| formula | space group | theory | remark | mixing energy relative to CaPbTe$_2$ and CaPbS$_2$ in the P4/mmm structure [meV per atom] |
|---|---|---|---|---|
| ordered CaPbTe$_{1.5}$S$_{0.5}$ | I4/mmm | DFT-r2SCAN | doubtful: the cell and its end members may not have kept one structure | 46.77 |
| ordered CaPbTe$_{0.5}$S$_{1.5}$ | I4/mmm | DFT (LDA) | doubtful: it includes the strain energy of another functional's geometry | 67.32 |